DFT results

Calculations on Mn4N (P-43m) with PET-OMat-S (machine-learned potential) yield a formation enthalpy of 0.08 eV per atom. In the lab, Mn4N (ε, Pm-3m) shows a formation enthalpy of -30.5 kcal/mol, or -0.265 eV/atom (298 K). Calculations on Cr4ZnCuO8 (I-4m2) with DFT-LDA (remark: doubtful: it includes the strain energy of another functional's geometry) yield a formation enthalpy of -2.06 eV per atom.